First-principles data

1. Zr3TaGa2 (P-3m1), at the lattice parameters of Zr3TaSn2: DFT-r2SCAN mean distance to the nearest neighbour 2.908 Å, mean distance from the Ga site to its 11 nearest neighbours 3.093 Å
2. Hf3TiS8, sheet: DFT-r2SCAN mean distance to the nearest neighbour 2.497 Å, height between the outermost atoms 2.924 Å, lattice constant a 3.601 Å, lattice constant b 12.45 Å, mean distance from the S site to its 3 nearest neighbours 2.518 Å
3. BaPbBi2 (Cmcm), at the lattice parameters of BaSnBi2: DFT-r2SCAN mean distance to the nearest neighbour 3.260 Å, mean distance from the Pb site to its 9 nearest neighbours 3.448 Å
4. Cr2Se2ClI (Pmm2), under biaxial strain of +3% in the (001) plane, other dimensions fixed: r2SCAN+rVV10 mean distance to the nearest neighbour 2.530 Å, shortest distance from I to its first shell of neighbours 2.708 Å, longest distance from I to its first shell of neighbours 2.708 Å
5. C2Cl4N3P (Cmcm), uniaxial ε_[001] = -3%, ε_⊥ = 0: HSE06+D3 mean distance to the nearest neighbour 1.552 Å, shortest distance from Cl to its first shell of neighbours 1.719 Å, longest distance from Cl to its first shell of neighbours 1.962 Å
6. A15 V3Ni, uniaxial ε_[111] = -3%, ε_⊥ = 0: DFT-r2SCAN mean distance to the nearest neighbour 2.361 Å, shortest distance from Ni to its first shell of neighbours 2.550 Å, longest distance from Ni to its first shell of neighbours 2.588 Å
7. In2TiSe3 (P2_1/m), at the lattice parameters of In2ZrSe3: r2SCAN+rVV10 mean distance to the nearest neighbour 2.694 Å, mean distance from the Ti site to its 6 nearest neighbours 2.616 Å
8. Hf2V3Rh (R-3m), under biaxial strain of +1% in the (0001) plane, other dimensions fixed: DFT-r2SCAN mean distance to the nearest neighbour 2.741 Å, shortest distance from Hf to its first shell of neighbours 3.039 Å, longest distance from Hf to its first shell of neighbours 3.176 Å
9. TiTa (Pmmn), at the lattice parameters of TiMo: DFT-PBEsol mean distance to the nearest neighbour 2.712 Å, mean distance from the Ta site to its first shell of neighbours 2.861 Å
10. ScNi5 (P6/mmm), [1-100]–[11-20] shear strain: +2.25%: DFT-PBEsol mean distance to the nearest neighbour 2.396 Å, shortest distance from Ni to its first shell of neighbours 2.315 Å, longest distance from Ni to its first shell of neighbours 2.380 Å
11. AlWTiHf2N5 (Imm2), +2% uniaxial strain along [010], other dimensions held: DFT-r2SCAN mean distance to the nearest neighbour 2.122 Å, shortest distance from Hf to its first shell of neighbours 2.147 Å, longest distance from Hf to its first shell of neighbours 2.307 Å
12. FeMn5 (P4/mmm), at the lattice parameters of FeNi5: DFT-PBEsol (remark: doubtful) mean distance to the nearest neighbour 2.455 Å, mean distance from the Mn site to its 12 nearest neighbours 2.460 Å
13. Y8Te3 (C2/m), under biaxial strain of +2% in the (100) plane, other dimensions fixed: DFT-r2SCAN mean distance to the nearest neighbour 3.197 Å, shortest distance from Y to its first shell of neighbours 3.133 Å, longest distance from Y to its first shell of neighbours 4.190 Å
14. Ni3Si (Fm-3m), at the lattice parameters of Mn3Si: DFT-PBEsol mean distance to the nearest neighbour 2.409 Å, mean distance from the Ni site to its 8 nearest neighbours 2.409 Å
15. Ti4Mn2Ir4NiPtAl4 (I-42m), at the lattice parameters of Hf4Mn2Ir4NiPtAl4: DFT-r2SCAN mean distance to the nearest neighbour 2.657 Å, mean distance from the Ti site to its 14 nearest neighbours 2.871 Å
16. SnInBiTe4, sheet, +3% uniaxial strain along a shortest lattice vector: DFT-PBEsol mean distance to the nearest neighbour 2.956 Å, height between the outermost atoms 10.74 Å, shortest distance from Bi to its first shell of neighbours 2.991 Å, longest distance from Bi to its first shell of neighbours 3.255 Å, transverse strain in the plane -0.860 %
17. Ba2AgAuIn (Imm2), uniaxial ε_[010] = +2.4%, ε_⊥ = 0: DFT-r2SCAN mean distance to the nearest neighbour 3.169 Å, shortest distance from Ag to its first shell of neighbours 2.960 Å, longest distance from Ag to its first shell of neighbours 2.981 Å
18. Mg3Hg4Se2Te5 (R3m), uniaxial ε_[0001] = +1.6%, ε_⊥ = 0: DFT-HSE06 mean distance to the nearest neighbour 2.751 Å, shortest distance from Te to its first shell of neighbours 2.789 Å, longest distance from Te to its first shell of neighbours 2.862 Å
19. Co2Ti3Al3 (Pmmm), at the lattice parameters of Co2Cu3Al3: DFT-PBEsol mean distance to the nearest neighbour 2.454 Å, mean distance from the Ti site to its 14 nearest neighbours 2.665 Å
20. CdHg4SeTe4 (Imm2), -3% biaxial strain in the (001) plane, other dimensions held: DFT-r2SCAN mean distance to the nearest neighbour 2.712 Å, shortest distance from Cd to its first shell of neighbours 2.632 Å, longest distance from Cd to its first shell of neighbours 2.796 Å
21. La2Mn2O5 (Pbam), [001]–[010] shear strain: +1.5%: DFT-r2SCAN mean distance to the nearest neighbour 2.081 Å, shortest distance from O to its first shell of neighbours 1.961 Å, longest distance from O to its first shell of neighbours 2.003 Å
22. epsilon-Fe3C, under biaxial strain of -2.25% in the (0001) plane, other dimensions fixed: DFT-PBEsol mean distance to the nearest neighbour 1.865 Å, shortest distance from Fe to its first shell of neighbours 1.865 Å, longest distance from Fe to its first shell of neighbours 1.865 Å
23. orthorhombic WSnO4, [001]–[100] shear strain: +4.5%: DFT-HSE06 mean distance to the nearest neighbour 1.888 Å, shortest distance from Sn to its first shell of neighbours 2.186 Å, longest distance from Sn to its first shell of neighbours 2.395 Å
24. Lu6As2Sb3Bi (C2/m), at the lattice parameters of Y6As2Sb3Bi: DFT-r2SCAN mean distance to the nearest neighbour 2.977 Å, mean distance from the Lu site to its 6 nearest neighbours 3.053 Å